formula; space group; system; method; remark; result
amorphous mixed oxide of indium, gallium and zinc in the atomic proportions 4:1:1; -; "O atom (bonded to 3 In and 1 Zn; 3.44 Å from the defect) at an O vacancy (charge 0; the missing O was bonded to 3 In; nearest metals In at 1.5 Å, In at 1.9 Å, In at 2.9 Å, In at 3.5 Å and In at 3.7 Å)"; DFT-r2SCAN; "not checked against measurements; a learned potential made the glass; the structure isn't a minimum in HSE06; with the core hole its sign may differ"; "O 1s binding energy shift in the initial-state approximation, relative to the O mean in the pristine film 0.03 eV; initial-state chemical shift of the O 1s XPS binding energy from the same atom's defect-free value -0.06 eV"
alpha-AlF3; R-3c, no. 167; Ti-for-Al substitution; DFT-r2SCAN; this charge state isn't settled; "nearest-neighbour Ti–F distance, charge state +1 1.87 Å; distance of the Ti atom from the lattice site, charge +1 0.00 Å; nearest-neighbour Ti–F distance, charge state 0 1.94 Å; distance of the Ti atom from the lattice site, charge 0 0.00 Å; nearest-neighbour Ti–F distance, charge state -1 2.06 Å; distance of the Ti atom from the lattice site, charge -1 0.00 Å"
zinc-blende SiGe; F-43m, no. 216; defect pair of O at an interstitial site and F at an interstitial site, an ordered alloy, charge -1, Cs symmetry, atom: the defect's F, with 1 Si as neighbours; DFT-r2SCAN; the defect has a further local mode, which wasn't calculated; "Einstein frequency along the stiffest axis (all other atoms fixed) 388 cm-1; Einstein wavenumber along the intermediate principal axis (all other atoms fixed) 284 cm-1; lowest principal Einstein frequency of the atom with the rest of the lattice held fixed 224 cm-1"
Sn substituted at the Ta position in non-crystalline Ta50N32O18; -; mean of the per-site values; PBEsol on r²SCAN geometries; "not checked against measurements; a learned potential made the glass"; energy of substitution with Sn and Ta chemical potentials taken from the bulk elements 2.63 eV
reaction Ru(dmpd)2* → Ru(CH3C(CH)CHC(CH2)CH3)(dmpd)* + H* on Ru(0001) precovered with 5.0 H per nm²; -; 1.59 nm² cell, dmpd: 2,4-dimethylpentadienyl; harmonic transition-state theory on rev-vdW-DF2; "this method missed its lab check on clean surfaces' barriers; the search may have missed a lower arrangement of the layer; the barrier may be too low, as DFT didn't follow the whole path; no saddle, as the path falls straight to the products; may be too fast, as any rise to the separated fragments isn't counted"; "lg(k_fwd/s⁻¹) at 200 °C 13.0; lg(k_fwd/s⁻¹) at 300 °C 13.1; lg(k_fwd/s⁻¹) at 400 °C 13.1"
baddeleyite (ZrO2); -; O vacancy, energetically preferred configuration in each charge state; DFT-HSE06; "the supercell may bias an open shell's anisotropy; its two charges lie on unlike sites or axes; not checked against measurements"; "CTL (+1/0) referenced to the valence band edge, cell volume changed hydrostatically by -1.5% 4.072 eV; CTL (+1/0) referenced to the valence band edge, cell volume changed hydrostatically by +1.5% 4.058 eV; (+1/0) charge transition level above the VBM at -2% biaxial strain in the (001) plane 4.197 eV; (+1/0) charge transition level above the VBM at +2% biaxial strain in the (001) plane 3.979 eV; (+1/0) charge transition level above the VBM at -1% strain under uniaxial stress along [100] 4.096 eV; (+1/0) charge transition level above the VBM at +1% strain under uniaxial stress along [100] 4.029 eV"
bare rutile SnO2(110) slab; -; etch step Cl2(g) → Cl (on 1 O) + Cl (on 1 Sn) (Cl2 breaking its Cl-Cl bond), 1.29 nm² slab model; RPBE//r²SCAN+rVV10; "not checked against measurements; sensitive to the slab's thickness"; "reactant adsorption energy (negative if bound) -0.04 eV; energy of the product state with respect to the non-interacting reactants -0.32 eV"
gas-phase reaction Hf(NMe2)4(thf) → Hf(NMe2)4 + THF; -; thf: tetrahydrofuran; PBE0-D3(BJ); not checked against measurements; "bond-breaking enthalpy at 298 K 44.7 kJ/mol; reaction entropy change at 298 K, 1 bar 194 J/(mol K)"
C; Fd-3m, no. 227; Li at an interstitial site; DD-RSH-CAM; "the carriers may be the host's own; a lower state may be missing; a further charge may be stable; this method missed its lab check"; "maximum stable charge state 1 e; q_min (lowest stable charge state) 0.00 e"
(101) surface of α-cristobalite SiO2 with a single-silanol density of 4.9 nm⁻²; -; "Hf atom (in C6H20HfN3O3Sn; bonded to 2 O and 3 N) of the adsorbed product of the step Sn-O-H* + Hf(NMe2)4 → Sn-O-Hf(NMe2)3* + HNMe2 (earlier: SnCl4 binds at O-H and loses Cl as HCl, then H2O replaces the grafted group's Cl with OH, releasing HCl (three times)), 0.61 nm⁻² coverage"; r²SCAN+rVV10; the product may have lower forms; "Hf-O bond length (min) 1.95 Å; length of the longest hafnium–oxygen bond 2.29 Å; Hf-N bond length (min) 2.04 Å; length of the longest hafnium–nitrogen bond 2.30 Å; height h above the top non-H atom of the adsorbate-free slab 2.9 Å"
B at the Rh(111)/N-terminated wurtzite AlN(000-1) coincidence interface; -; 1 solute per 0.75 nm², 4:3 surface unit cell match, twist angle 30°, AlN strain -0.1% and -0.1%; DFT-PBEsol; "not checked against measurements; an idealized interface, with no sites tried inside the AlN"; minimum segregation energy over all sites, relative to an interstitial site in bulk Rh (negative if bound) -0.25 eV
amorphous mixed oxide of indium, gallium and zinc in the atomic proportions 1:1:2; -; "Ga atom (bonded to 3 O and 1 H; to 4 O without the defect; 1.76 Å from the defect) at an O vacancy holding one H (charge +1; as H on metal; the missing O was bonded to 2 Ga and 1 Zn; nearest metals Ga at 1.8 Å, Ga at 2.1 Å, Ga at 3.2 Å, Zn at 3.4 Å and Zn at 3.4 Å)"; LAK on r²SCAN geometries; "such values missed their lab check; a learned potential made the glass; includes a lasting rearrangement of the glass"; nuclear quadrupole coupling constant C_Q of ⁷¹Ga 24.7 MHz
zinc blende GaN with Sc on 33.3% of the cation sites; -; stress-free, one quasi-random Ga32Sc16N48 cell; DFT-PBEsol; not checked against measurements; energy relative to the wurtzite phase 52.8 meV per formula unit
bare (0001) surface of α-Al2O3; -; Zr atom (bonded to 4 N, and to 3 O of the surface) of intact adsorbed Zr(NEtMe)4, 0.73 nm⁻² coverage; r²SCAN ΔSCF on r²SCAN+rVV10 geometries; "its lab check passed, but had no case like this; its calibration, in a metal, may not carry over; less sure for a transition metal in a compound"; binding energy E_b of the zirconium 3d5/2 level with respect to the vacuum level of the surface without adsorbates (calibrated to one measured line) 186.95 eV
low-density amorphous InGaZnO4 (5.24 g/cm³); -; "In atom (bonded to 5 O; 3.73 Å from the defect) at an O vacancy holding one H (charge +1; as H on metal; the missing O was bonded to 2 Ga and 1 Zn; nearest metals Ga at 1.8 Å, Ga at 2.1 Å, Zn at 2.7 Å, In at 3.6 Å and In at 3.9 Å)"; HSE06 on r²SCAN geometries; "such values missed their lab check, which had only other elements; a learned potential made the glass"; ¹¹⁵In NQCC (C_Q) 208 MHz
amorphous In-Ga-Zn oxide (In:Ga:Zn = 3:1:1); -; O atom (bonded to 3 In at 2.06 to 2.21 Å), defect-free, quenched sample 4; LAK on r²SCAN geometries; "such values missed their lab check; a learned potential made the glass; the sign means little, as η is near 1"; ¹⁷O quadrupole coupling constant (C_Q) 3.50 MHz
the gas-phase dissociation SnH3(SiMe3) → SnH2(SiMe3) + H; -; -; r²SCAN-D4//ωB97X-D3(BJ); not checked against measurements; energy required to break the bond at T = 0 K 3.00 eV
amorphous mixed oxide of indium, gallium and zinc in the atomic proportions 1:2:1; -; "H atom (neighbours Ga at 1.65 Å (which has 3 O), In at 1.84 Å (5 O); nearest O at 2.53 and 2.54 Å) at an O vacancy holding one H (charge +1; as H on metal; the missing O was bonded to 1 In and 2 Ga; nearest metals Ga at 1.8 Å, In at 1.9 Å, Ga at 2.2 Å, Ga at 3.6 Å and Ga at 3.7 Å)"; LAK on r²SCAN geometries; "such values missed their lab check, which had only other elements; a learned potential made the glass; includes a lasting rearrangement of the glass"; "²H quadrupole coupling constant C_Q 0.092 MHz; quadrupolar asymmetry parameter η_Q 0.28"
amorphous Ga-Zn oxide (Ga:Zn = 2:1); -; "H atom (neighbours Ga at 1.73 Å (which has 3 O), Zn at 1.83 Å (3 O), Ga at 2.13 Å (4 O); nearest O at 2.46 and 2.62 Å; H at 1.77 Å) at an O vacancy holding two H (charge +1; as two H on metals; the missing O was bonded to 2 Ga and 1 Zn; nearest metals Zn at 1.8 Å, Ga at 1.9 Å, Ga at 2.2 Å, Ga at 3.0 Å and Ga at 3.3 Å)"; LAK on r²SCAN geometries; "a learned potential made the glass; the structure isn't a minimum in HSE06; this form is never the stable one in HSE06"; "isotropic hyperfine coupling a_iso(¹H) 460 MHz; ¹H hyperfine interaction along the principal axis of weakest coupling 456 MHz; ¹H A-tensor principal value (middle by absolute value) 456 MHz; ¹H HFCC (largest-magnitude principal component) 469 MHz"
one Rh atom on free-standing monolayer 1H-WS2 with one S vacancy in the upper face; -; at the transition state for passing through; r²SCAN+rVV10; -; structural deformation energy of the sheet 6.76 eV
beta-Si3N4; P6_3/m, no. 176; Bi-for-Si substitution, N↑ − N↓ equivalent to 1 μB at q = 0 and 0 μB at q = -1, higher-lying local minimum at q = -1; HISS; "one charge is never the lowest (negative U); this method missed its lab check"; "acceptor ionization energy (0/−) 3.33 eV; E_CBM - E(0/−) 3.30 eV"
wurtzite GaN; P63mc; vacancy of N, charge +2, spin 1/2, about C3v symmetry, nucleus: Ga with 3 N at 1.88 Å, 3.58 Å from the atom with the most spin; r²SCAN on HSE06 geometries; this charge is never the stable one; "⁶⁹Ga nuclear quadrupole coupling eQV_zz/h 90.5 MHz; net unpaired spin inside the atomic Voronoi polyhedron 0.109 electrons"
GB diffusion of Cd in the Σ5 (210)[001] symmetric tilt GB of fcc Cu; -; -; RPBE; the same calculation in r2SCAN missed its lab check; "E_a along [001], with any defect formation energy included 1.18 eV; E_a along [1-20], with any defect formation energy included 1.18 eV"
gas-phase reaction SiI2(CH3)2 → SiI2CH2 + CH4; -; -; PBE0-D3(BJ); -; "imaginary frequency of the transition state (magnitude) 928 cm-1; C-H separation at the saddle point for the dissociating bond 1.766 Å; Si-C separation at the saddle point for the dissociating bond 2.166 Å; C–H distance in the transition state, forming bond 1.268 Å"
amorphous solid NiSi2; -; melt-quench model, fixed atomic positions; PBEsol + Kubo-Greenwood; "the same calculation in r2SCAN missed its lab check on glasses; such Si-rich glasses come out far too low; a learned potential made the glass"; resistivity at 0 K 148 μΩ-cm
AlIr; Pm-3m, no. 221; free-standing [110] nanowire (d = 1.21 nm), wire stoichiometry Al18Ir18, 36 atoms in the 1D unit cell, temperature 300 K, axial current flow; PBEsol on rescaled r²SCAN geometries; "not checked against measurements; functionals differ widely on its moments"; "conductance in the ballistic limit (Fermi energy shifted by -0.2 eV) 8.65 G₀; conductance in the ballistic limit (Fermi energy shifted by -0.1 eV) 10.1 G₀; conductance in the ballistic limit (Fermi energy shifted by +0.1 eV) 9.19 G₀; conductance in the ballistic limit (Fermi energy shifted by +0.2 eV) 6.99 G₀"
Al-doped HfO2/SiO2/Si(001); -; "Al atom (bonded to 5 O at 1.80 to 2.06 Å; 1.7 Å into the amorphous HfO2 from the SiO2/HfO2 interface nearest the channel's upper face) in a stack"; PBEsol ΔSCF on HSE06 geometries; "atoms' shifts narrowly missed their lab check; one small model of the interface; a final state kept from drawing electrons into an empty level"; XPS binding energy of Al 2p from the silicon valence-band edge, calibrated to a single measured peak 75.45 eV
amorphous indium gallium oxide with an atomic In:Ga ratio of 3:1; -; Ga atom (bonded to 5 O at 1.87 to 2.26 Å), quenched sample no. 1, free of defects; r²SCAN with semicore states; "such values missed their lab check; a learned potential made the glass"; nuclear quadrupole coupling constant C_Q of ⁷¹Ga -7.6 MHz
N2 molecule at an interstitial site in amorphous InGaZnO with an In:Ga:Zn ratio of 3:2:1; -; site: beside a void, form at q = 0: N2 molecule, metal bonds: none on either N, E_C − E_F = 0 eV, reference: N2(g); DFT-r2SCAN; "a learned potential made the glass; not checked against measurements; without dispersion; one site in one model"; defect formation energy, q = 0 0.31 eV
the reaction CHC* → CH* + C* on Mo(321); -; -; r²SCAN+rVV10//rev-vdW-DF2; the same calculation in rev-vdW-DF2 missed its lab check; E_a from the adsorbed reactant 1.44 eV
rearranged bare (010)-oriented beta-Ga2O3 surface that has adsorbed 10.2 × 10¹⁴ HBr molecules/cm²; -; A = 1.37 nm² per surface cell; r²SCAN+rVV10; "a rebuilt layer, which a real surface needn't reach; from a provisional projection"; "average ICOHP of the intact Ga–O back bonds before surface modification (lifted surface Ga bonded to 3 added Br) -6.73 eV; ICOHP_avg of retained Ga–O back bonds following the modification step (lifted surface Ga coordinated by 3 introduced Br) -4.78 eV"
diamond cubic Si; -; Ag at a substitutional site, charge -2, spin 1/2, about C1 symmetry, nucleus: Si with 4 Si at 2.36 to 2.37 Å, 5.84 Å from the atom with the most spin; DFT-HSE06; -; "net unpaired spin inside the atomic Voronoi polyhedron 0.040 electrons; s-projected spin magnetization within the atom's PAW sphere 0.003 electrons; spin-up minus spin-down p occupation in the atom's PAW sphere 0.009 electrons; atomic d spin population ρ_d (PAW sphere) 0.003 electrons"